{"formula": "wurtzite BeO", "sg": "P63mc", "case": "Cl on O's site", "xc": "G₀W₀@r2SCAN + r2SCAN relaxation energies", "remark": "a charge may not be stable; the host's gap may be too narrow; the carriers probably lie mostly on the host's atoms; not converged with the cell's size; not checked against measurements", "acceptor ionization energy (0/1-) [eV]": 9.23}
{"formula": "HfO4Zr", "sg": "P21", "case": "point defect Y_Zr, an ordered alloy", "xc": "DD-RSH-CAM", "remark": "this method missed its lab check", "(1+/1-) thermodynamic transition level above the valence band edge [eV]": 1.48, "(1+/1-) thermodynamic transition level below the conduction band edge [eV]": 5.26}
{"formula": "wurtzite AlN", "sg": "P63mc", "case": "Cr on Al's site", "xc": "G₀W₀@r2SCAN + r2SCAN relaxation energies", "remark": "less sure for a partly filled d or f shell; a charge may not be stable; an unsure finite-size correction; the host's gap may be too narrow; not converged with the cell's size; not checked against measurements", "(3+/2+) thermodynamic transition level above the valence band edge [eV]": 0.35}
{"formula": "HfO2", "sg": "Pca21", "case": "B on Hf's site", "xc": "HSE06", "remark": "the host's gap may be too narrow; not checked against measurements", "(1+/1-) thermodynamic transition level above the valence band edge [eV]": 1.28, "(1+/1-) thermodynamic transition level below the conduction band edge [eV]": 4.79}
{"formula": "2H-MoSe2", "case": "point defect N_i", "xc": "DD-RSH-CAM", "remark": "not converged with the cell's size; a lower state may be missing; this method missed its lab check", "(1+/0) thermodynamic transition level above the valence band edge [eV]": 0.23, "donor ionization energy (1+/0) [eV]": 1.15}
{"formula": "Ru-for-W substitution in a freestanding 2H-phase WS2 monolayer", "xc": "HSE06", "remark": "such values missed their lab check", "acceptor ionization energy (0/1-) [eV]": 2.18, "(0/1-) thermodynamic transition level below the conduction band edge [eV]": 0.19, "vacuum-referenced (0/-1) charge transition level [eV]": -3.94}
{"formula": "β-N4Si3", "case": "nearest-neighbor O_N–V_N pair, in its lowest form at each charge", "xc": "HSE06", "remark": "its two charges lie on unlike sites or axes; not checked against measurements", "acceptor ionization energy (0/1-) [eV]": 4.15, "pressure dependence of the (0/-1) level above E_V, d(E_T − E_V)/dP [meV/GPa]": 5, "pressure coefficient of E_C − ε(0/-1) [meV/GPa]": 9}
{"formula": "AsIn4P3", "sg": "P-43m", "case": "point defect B_i, an ordered alloy", "xc": "DD-RSH-CAM", "remark": "a charge may not be stable; a lower state may be missing; this method missed its lab check", "(3+/1+) thermodynamic transition level above the valence band edge [eV]": 0.30, "(3+/1+) thermodynamic transition level below the conduction band edge [eV]": 0.88}